DFT results

| Formula | Symmetry | System | Theory | Transition level above valence band (+1/0) [eV] | Pressure coefficient of the transition level's height above the valence band (+1/0) [meV/GPa] | Pressure coefficient of the transition level's depth below the conduction band (+1/0) [meV/GPa] |
|---|---|---|---|---|---|---|
| zinc-blende GaAs | F-43m | Tc on Ga's site, in its lowest form at each charge | DD-r2SCAN | 0.19 | -16 | 129 |